Simulation summary

| formula | symmetry | case | method | 365 nm transmittance as a wire-grid polarizer [%] |
|---|---|---|---|---|
| Al2MnSi | No. 136 | gap: own, wavelength: 365, period: 100, width: 30, height: 250 | Meep, on r2SCAN | 42 |